Computed values

formula; system; method; remark; defect-induced initial-state Ru 3d binding-energy shift averaged over 3 atoms 3.8 Å from the defect center (lower-valued of 2 site types at that distance) [eV]; initial-state Ru 3d core-level shift (CLS) in binding energy due to the defect for a single atom at 3.8 Å from its centre (higher in value of 2 inequivalent sites there) [eV]
amorphous SiO2 between Ru(0001) electrodes with 1.1 more O per nm²; "Ru vacancy (4.2 Å into the electrode from the electrode's outer plane; nearest its centre are Ru at 2.6 Å, Ru at 2.6 Å and Ru at 2.6 Å) in a stack"; PBEsol on r2SCAN geometries; "atoms' shifts narrowly missed their lab check; one small model of the interface"; -0.02; 0.05